DFT results

compound  symmetry  system  method  remark  surface energy γ [J/m^2]  expt.
trigonal SrSi$_2$  P$\bar{3}$m1, #164  (11$\bar{2}$0) surface, 5.9 Å thick layer  DFT (PBE)  doubtful: it includes the strain energy of another functional's geometry  0.61  -
chalcopyrite AgInTe$_2$  -  (110) surface, 4.5 Å thick layer  DFT-LDA  -  0.35  -
rock-salt GeC  -  (001) surface, 4.3 Å thick layer  DFT (PBEsol)  -  0.95  -
AlSb  -  (110) surface, 6.6 Å thick layer  CHGNet 0.3.0+D3(BJ) (machine-learned potential)  -  0.54  -
monoclinic CoCu  C2/m, #12  (100) surface, 20.6 Å thick layer  DFT (PBE)  -  1.64  -
stishovite (SiO$_2$)  P4$_2$/mnm, #136  (110) surface, 8.9 Å thick layer  PET-OMat-S+D3(BJ) (machine-learned potential)  -  1.68  SiO2 (amorphous): mean surface energy = 0.26 J/m² (siloxane (Si-O-Si) surface)
MnP-type NiGe  -  (100) surface, 5.4 Å thick layer  SevenNet-0 (machine-learned potential)  -  1.21  -
orthorhombic MoOS  Cmmm, #65  (100) surface, 6.9 Å thick layer  MACE-MPA-0 (machine-learned potential)  -  -0.23  -
NaSnSb  P63mc  (10-10) surface, 3.7 Å film  PET-OMAD-S (machine-learned potential)  -  0.44  -
BeZn2S2Se  P3m1  (11-20) surface, 3.7 Å film  PET-OMat-S (machine-learned potential)  -  0.21  -
orthorhombic LiCu$_2$F$_5$  Cmcm, #63  (001) surface, 4.9 Å thick layer  DFT (PBEsol)  -  0.45  -
Cu  -  (311) surface, 4.3 Å thick layer  DFT-LDA  -  2.11  Cu (Fm-3m): mean surface energy = 1.65 J/m² (solid-vapor)
orthorhombic MgGeO$_2$  Pnma, #62  (001) surface, 10.1 Å thick layer  SevenNet-0 (machine-learned potential)  -  0.34  -
hexagonal LiMg$_2$  P6$_3$/mmc, #194  (0001) surface, 22.7 Å thick layer  PET-OMat-S (machine-learned potential)  -  0.64  -
ZrGa2-type TiAl$_2$  -  (100) surface, 3.9 Å thick layer  DFT (PBEsol)  -  1.91  -
rhombohedral PdNiSi$_4$  R$\bar{3}$m, #166  (11$\bar{2}$0) surface, 7.9 Å thick layer  r2SCAN meta-GGA  doubtful: it includes the strain energy of another functional's geometry  0.94  -